Computed values

formula, symmetry, theory, result
Ba₂TbSbO₆, "Fm-3m, No. 225", HSE06, largest on-site spin moment 5.871 μ_B
InPtAu₆, "I4/mmm, No. 139", r²SCAN, average DOS within approximately ±0.2 eV of the Fermi level 0.284 states/eV per atom